Computed values

Within PET-MAD-S 1.6 (machine-learned potential), Bi substituting for Se (next to 1 Pt and 2 Sn) in SnPtS2Se2 in Pm (1 in 8) (remark: doubtful: it includes the strain energy of another functional's geometry) is found to have a substitution energy of 1.33 eV.